(01-18)-oriented Mn3Co2 surface in R-3m, rhombohedral / DFT-r2SCAN / work function: 4.25 eV
K3Au3I8 in C2/c, monoclinic / r2SCAN+rVV10 / volume: 37.3 Å³ per atom
(0001)-oriented D019 Fe3Ga surface in P63/mmc, hexagonal, slab: large / DFT-r2SCAN / adsorption energy of O by r2SCAN: -0.782 eV
GdN in Fm-3m / r2SCAN+rVV10 / shear modulus: 116 GPa / Young's modulus: 282 GPa